orthorhombic MoCu₄Al [Cmmm, no. 65] / PBEsol+DMFT / maximum long-time d-shell magnetic moment in the paramagnetic phase: 0.233 μB / largest instantaneous d-shell moment m_inst: 1.764 μB / quasiparticle mass enhancement: 1.124
tetragonal ordered Ti₀.₅Hf₀.₅Ir [P4/mmm, no. 123] / PBEsol+DMFT / maximum long-time d-shell magnetic moment in the paramagnetic phase: 0.066 μB / largest instantaneous d-shell moment m_inst: 1.548 μB / quasiparticle mass enhancement: 1.042
tetragonal SrPd₂SiAs [I4mm, no. 107] / PBEsol+DMFT / maximum long-time d-shell magnetic moment in the paramagnetic phase: 0.010 μB / largest instantaneous d-shell moment m_inst: 0.696 μB / quasiparticle mass enhancement: 1.015
rhombohedral PdPt₂Te₃Se₃ [R3, no. 146] / PBEsol+DMFT / maximum long-time d-shell magnetic moment in the paramagnetic phase: 0.047 μB / largest instantaneous d-shell moment m_inst: 0.876 μB / quasiparticle mass enhancement: 1.017
trigonal HfNbSe₂Te₂ [P3̄m1, no. 164] / PBEsol+DMFT / maximum long-time d-shell magnetic moment in the paramagnetic phase: 0.318 μB / largest instantaneous d-shell moment m_inst: 1.729 μB / quasiparticle mass enhancement: 1.183
cubic ZrIrCoAl [F4̄3m, no. 216] / PBEsol+DMFT / maximum long-time d-shell magnetic moment in the paramagnetic phase: 0.759 μB / largest instantaneous d-shell moment m_inst: 1.539 μB / quasiparticle mass enhancement: 2.406
V2MnIr2Ru [I4mm] / PBEsol+DMFT / maximum long-time d-shell magnetic moment in the paramagnetic phase: 3.574 μB / largest instantaneous d-shell moment m_inst: 3.733 μB
orthorhombic TaCo₅ [Cmmm, no. 65] / PBEsol+DMFT / maximum long-time d-shell magnetic moment in the paramagnetic phase: 0.550 μB / largest instantaneous d-shell moment m_inst: 1.540 μB / quasiparticle mass enhancement: 1.818
monoclinic YVOSe₂ [C2/m, no. 12] / PBEsol+DMFT / maximum long-time d-shell magnetic moment in the paramagnetic phase: 2.163 μB / largest instantaneous d-shell moment m_inst: 2.465 μB
trigonal Ca₂CoO₃ [P3̄m1, no. 164] / PBEsol+DMFT / maximum long-time d-shell magnetic moment in the paramagnetic phase: 2.889 μB / largest instantaneous d-shell moment m_inst: 2.910 μB
Ni5PtCu4Ga2 [C2/m] / PBEsol+DMFT / maximum long-time d-shell magnetic moment in the paramagnetic phase: 0.120 μB / largest instantaneous d-shell moment m_inst: 0.985 μB / quasiparticle mass enhancement: 1.447
orthorhombic TaNiB₄ [Cmmm, no. 65] / PBEsol+DMFT / maximum long-time d-shell magnetic moment in the paramagnetic phase: 0.073 μB / largest instantaneous d-shell moment m_inst: 1.056 μB / quasiparticle mass enhancement: 1.098